Simulation summary

WAu2Ag (P4/mmm, #123) | PET-MAD-S 1.6 (machine-learned potential) | C44: 50.04 GPa | Poisson's ratio from the Hill-averaged bulk and shear moduli: 0.369 | polycrystalline longitudinal sound velocity: 3.422 km/s | v_t (polycrystal): 1.557 km/s | Debye temperature from elastic constants: 203.4 K
Ca2PtPd (P4/mmm) | GGA-PBEsol | cell volume per atom: 20 Å^3/atom
HfTi3Cu2 (P4mm) | OFR2 (remark: doubtful: it includes the strain energy of another functional's geometry) | formation energy: -0.1 eV per atom
InVSe2 (P-6m2, #187), applied [0001]–[1-100] shear of +0.75% | HSE | DOS near E_F (about ±0.2 eV): 0.392 states/eV per atom | average band velocity magnitude at E_F: 4.613 10⁵ m/s | E_strained − E_unstrained: 0.055 meV per atom | tangential stress: 0.109 GPa